Calculated properties

| Crystal | Symmetry | Case | Functional | Polycrystalline shear modulus in the Voigt-Reuss-Hill approximation [GPa] | E_Hill [GPa] | Elastic constant C11 [GPa] | Elastic constant C12 [GPa] | Elastic constant C13 [GPa] |
|---|---|---|---|---|---|---|---|---|
| Sr₂CoH₅ | I4mm | same cell size and shape as Sr₂IrH₅ | DFT (r2SCAN) | 27.05 | 63.86 | 66.98 | 25.64 | 8.15 |